NbO4Sr2 [I4/mmm]
functional: r2SCAN meta-GGA
permittivity at 633 nm (ε1): 2.0
permittivity at 633 nm (ε2): 0.61

Mg16MoAl12 [R3m]
functional: r2SCAN meta-GGA
field gradient Vzz (Mo): 1.82 ×10²¹ V/m²
field gradient's asymmetry (Mo): 0.00
quadrupole coupling size (Mo): 0.968 MHz
highest NQR line (Mo): 0.291 MHz

AlCu2Se3 [Cc]
functional: r2SCAN meta-GGA
states at the Fermi level: 0.52 per eV per atom

Co2VAl [Fm-3m]
functional: r2SCAN meta-GGA
interband ε2 (3 eV): 27
interband ε2 (5 eV): 5.3

BiSeSn [R3m]
functional: r2SCAN+rVV10
electrons per atom (filled shells, Bi 6s): 1.9
band centre from the Fermi level (filled shells, Bi 6s): -10.81 eV
electrons per atom (filled shells, Bi 6p): 3.1
band centre from the Fermi level (filled shells, Bi 6p): -2.61 eV
electrons per atom (filled shells, Sn 5s): 1.8
band centre from the Fermi level (filled shells, Sn 5s): -6.58 eV

KMnCl3·2H2O [P-1]
functional: r2SCAN+U
Curie Weiss temperature: -0.53 K

Ba2Fe2N3 [Cmce]
functional: HSE06 hybrid DFT
computed band gap: 0.0 eV

SnBi [C2/m]
functional: r2SCAN+rVV10
colour CIELAB (L*): 94
colour CIELAB (a*): 0.00
colour CIELAB (b*): 1
colour CIELAB (C*): 1

H6MnRb2 [Fm-3m]
functional: r2SCAN meta-GGA
electron density of states mass: 18 m_e
effective density of conduction states at 300 K: 1.9e+21 per cm³
distance to the next conduction band of its spin: 0.00 eV
hole mass: 11 m_e
hole density of states mass: 25 m_e
effective density of valence states at 300 K: 3.2e+21 per cm³

NpPS [Cm]
functional: HSE06 hybrid DFT
computed least direct gap: 0.49 eV

AgGa2Hf [P4/mmm]
functional: r2SCAN meta-GGA
reflectance (450 nm): 55 %
reflectance (550 nm): 56 %
reflectance (633 nm): 55 %
reflectance (650 nm): 55 %

CuLuPbS2Se [Cmcm]
functional: r2SCAN meta-GGA
mean Bader charge (Pb): 1.12 e
mean Bader charge (Lu): 1.95 e
mean Bader charge (Cu): 0.36 e
mean Bader charge (Se): -1.08 e
mean Bader charge (S): -1.18 e